Simulation summary

- tetragonal Cu2 Ir1 Zn1 (space group I4/mmm), using the IrRh$_{2}$Zn cell parameters: DFT-r2SCAN basal-plane ρλ 11.38 10⁻¹⁶ Ω m², ρλ product along [001] 11.05 10⁻¹⁶ Ω m²
- hexagonal La2 P2 Pt1 Rh1 (space group P$\bar{6}$m2): DFT-PBEsol basal-plane ρλ 17.58 10⁻¹⁶ Ω m², ρλ product along [001] 408.7 10⁻¹⁶ Ω m², Hill-averaged Poisson ratio 0.342, polycrystalline longitudinal sound velocity 4.625 km s⁻¹, transverse elastic wave velocity in the polycrystal 2.266 km s⁻¹, Debye temperature from elastic wave velocities 277.9 K
- tetragonal Ag1 Sc1 Ti1 (space group P4/nmm): DFT-PBEsol basal-plane ρλ 10.13 10⁻¹⁶ Ω m², ρλ product along [001] 22.47 10⁻¹⁶ Ω m², Hill-averaged Poisson ratio 0.321, polycrystalline longitudinal sound velocity 4.946 km s⁻¹, transverse elastic wave velocity in the polycrystal 2.537 km s⁻¹, Debye temperature from elastic wave velocities 319.6 K
- MgScZr2N (space group P4/mmm): DFT-PBEsol basal-plane ρλ 16.50 10⁻¹⁶ Ω m², ρλ product along [001] 15.07 10⁻¹⁶ Ω m², Hill-averaged Poisson ratio 0.227, polycrystalline longitudinal sound velocity 6.841 km s⁻¹, transverse elastic wave velocity in the polycrystal 4.064 km s⁻¹, Debye temperature from elastic wave velocities 512.6 K
- tetragonal V1 W1 (space group P4/nmm): DFT-r2SCAN basal-plane ρλ 5.854 10⁻¹⁶ Ω m², ρλ product along [001] 6.183 10⁻¹⁶ Ω m²
- hexagonal N1 Ru1 W2 (space group P$\bar{6}$m2): DFT-r2SCAN basal-plane ρλ 10.62 10⁻¹⁶ Ω m², ρλ product along [001] 12.01 10⁻¹⁶ Ω m²
- YNiGa2 (space group R-3m), on the lattice of YNiSi2: DFT-r2SCAN basal-plane ρλ 10.16 10⁻¹⁶ Ω m², ρλ product along [001] 29.43 10⁻¹⁶ Ω m²
- tetragonal Sc1 Se2 Zn1 (space group P4/mmm): DFT-r2SCAN basal-plane ρλ 12.86 10⁻¹⁶ Ω m², ρλ product along [001] 18.47 10⁻¹⁶ Ω m²
- rhombohedral Hf1 La1 P2 (space group R$\bar{3}$m), using the SrHfP$_{2}$ cell parameters: DFT-PBEsol basal-plane ρλ 14.80 10⁻¹⁶ Ω m², ρλ product along [001] 17.52 10⁻¹⁶ Ω m²
- hexagonal Ti5 Zn1 (space group P$\bar{6}$m2): DFT-PBEsol basal-plane ρλ 11.77 10⁻¹⁶ Ω m², Hill-averaged Poisson ratio 0.416, polycrystalline longitudinal sound velocity 5.186 km s⁻¹, transverse elastic wave velocity in the polycrystal 1.971 km s⁻¹, Debye temperature from elastic wave velocities 262.1 K
- tetragonal Ir1 V1 (space group I4$_{1}$/amd): DFT-r2SCAN basal-plane ρλ 8.674 10⁻¹⁶ Ω m², ρλ product along [001] 8.414 10⁻¹⁶ Ω m²
- tetragonal Ag3 Ca1 Ge1 (space group P4mm): DFT-PBEsol basal-plane ρλ 13.17 10⁻¹⁶ Ω m², ρλ product along [001] 15.23 10⁻¹⁶ Ω m², Hill-averaged Poisson ratio 0.365, polycrystalline longitudinal sound velocity 3.719 km s⁻¹, transverse elastic wave velocity in the polycrystal 1.716 km s⁻¹, Debye temperature from elastic wave velocities 210.6 K
- CdLaSn (space group P63/mmc): DFT-PBEsol basal-plane ρλ 27.19 10⁻¹⁶ Ω m², ρλ product along [001] 13.16 10⁻¹⁶ Ω m², Hill-averaged Poisson ratio 0.253, polycrystalline longitudinal sound velocity 3.779 km s⁻¹, transverse elastic wave velocity in the polycrystal 2.173 km s⁻¹, Debye temperature from elastic wave velocities 240.5 K
- tetragonal Ag1 Ca4 Mg1 (space group P4/mmm): DFT-PBEsol basal-plane ρλ 13.49 10⁻¹⁶ Ω m², ρλ product along [001] 17.14 10⁻¹⁶ Ω m², Hill-averaged Poisson ratio 0.276, polycrystalline longitudinal sound velocity 4.108 km s⁻¹, transverse elastic wave velocity in the polycrystal 2.287 km s⁻¹, Debye temperature from elastic wave velocities 240.0 K
- hexagonal La1 Si1 Zn1 (space group P$\bar{6}$m2): DFT-PBEsol basal-plane ρλ 14.65 10⁻¹⁶ Ω m², ρλ product along [001] 17.99 10⁻¹⁶ Ω m²
- tetragonal Cu2 Mo1 Ti3 (space group P4/mmm): DFT-PBEsol basal-plane ρλ 7.831 10⁻¹⁶ Ω m², ρλ product along [001] 13.33 10⁻¹⁶ Ω m², Hill-averaged Poisson ratio 0.365, polycrystalline longitudinal sound velocity 5.496 km s⁻¹, transverse elastic wave velocity in the polycrystal 2.530 km s⁻¹, Debye temperature from elastic wave velocities 348.4 K
- hexagonal titanium(III) nitride (space group P6$_{3}$/mmc), starting prototype: wurtzite: DFT-PBEsol basal-plane ρλ 9.475 10⁻¹⁶ Ω m², ρλ product along [001] 7.079 10⁻¹⁶ Ω m², ΔE relative to the B1 phase 144.0 meV atom⁻¹
- tetragonal Mo1 Ta2 Ti1 (space group P4/mmm): DFT-r2SCAN basal-plane ρλ 5.225 10⁻¹⁶ Ω m², ρλ product along [001] 9.612 10⁻¹⁶ Ω m²
- hexagonal Au1 Ir1 La1 (space group P$\bar{6}$m2): DFT-r2SCAN basal-plane ρλ 12.75 10⁻¹⁶ Ω m², ρλ product along [001] 25.86 10⁻¹⁶ Ω m²
- tetragonal In2 Mg1 Sc3 (space group P4/mmm): DFT-PBEsol basal-plane ρλ 19.01 10⁻¹⁶ Ω m², ρλ product along [001] 35.03 10⁻¹⁶ Ω m², Hill-averaged Poisson ratio 0.297
- tetragonal Cu1 Ge1 Ta1 (space group P4/nmm): DFT-PBEsol basal-plane ρλ 31.47 10⁻¹⁶ Ω m², ρλ product along [001] 31.39 10⁻¹⁶ Ω m², Hill-averaged Poisson ratio 0.325, polycrystalline longitudinal sound velocity 4.914 km s⁻¹, transverse elastic wave velocity in the polycrystal 2.504 km s⁻¹, Debye temperature from elastic wave velocities 343.6 K
- tetragonal Y2 Zn1 Zr1 (space group P4mm), using the Sc$_{2}$ZrZn cell parameters: DFT-PBEsol basal-plane ρλ 9.995 10⁻¹⁶ Ω m², ρλ product along [001] 19.06 10⁻¹⁶ Ω m²
- tetragonal Al1 Ti1 Zr2 (space group P4/mmm), using the MgZr$_{2}$Ti cell parameters: DFT-r2SCAN basal-plane ρλ 12.00 10⁻¹⁶ Ω m², ρλ product along [001] 17.67 10⁻¹⁶ Ω m²
- fcc iridium (space group Fm$\bar{3}$m), under biaxial strain of -0.8% in the (111) plane: DFT (LDA) basal-plane ρλ 3.708 10⁻¹⁶ Ω m², ρλ product along [001] 3.617 10⁻¹⁶ Ω m², strain energy per atom 4.545 meV atom⁻¹, mean in-plane stress (negative in compression) -6.928 GPa